Computed values

[r2SCAN] Ca3Pd4Sr3 (space group Amm2): interband part of Im ε(ω) at a photon energy of 3 eV = 6.6, interband part of Im ε(ω) at a photon energy of 5 eV = 3.3
[r2SCAN] Ag2Sn2Sr (space group P4/nmm): interband part of Im ε(ω) at a photon energy of 3 eV = 11, interband part of Im ε(ω) at a photon energy of 5 eV = 5.0
[r2SCAN] Sr2Au3P (space group Pmm2): interband part of Im ε(ω) at a photon energy of 0.5 eV = 7.0, interband part of Im ε(ω) at a photon energy of 0.75 eV = 12, interband part of Im ε(ω) at a photon energy of 1 eV = 8.0, interband part of Im ε(ω) at a photon energy of 1.25 eV = 13, interband part of Im ε(ω) at a photon energy of 1.5 eV = 15, interband part of Im ε(ω) at a photon energy of 2 eV = 7.0
[r2SCAN] La6Pt2In (space group C2/m): interband part of Im ε(ω) at a photon energy of 3 eV = 10, interband part of Im ε(ω) at a photon energy of 5 eV = 7.5